{"formula": "amorphous InGaZnO4 with a low mass density of 5.24 g cm⁻³", "case": "O atom (neighbours Zn at 2.08 Å (which has 4 O), In at 2.16 Å (5 O), In at 2.17 Å (3 O), In at 2.28 Å (6 O); 3.81 Å from the defect) at an O vacancy holding one H (charge -1; as H on metal; the missing O was bonded to 2 In, 1 Ga and 1 Zn; nearest metals Zn at 1.8 Å, Ga at 1.9 Å, In at 2.0 Å, In at 2.6 Å and In at 3.8 Å)", "xc": "LAK ΔSCF on r2SCAN geometries", "remark": "not checked against measurements; a learned potential made the glass; it may ionize in a larger cell; metals trap two of the electrons, and in HSE06 such forms are almost never as stable as charge +1; without the cell's charged background, about 0.2 eV higher per unit of positive charge", "O 1s core-level binding energy shift relative to the O average in the defect-free film [eV]": -0.87}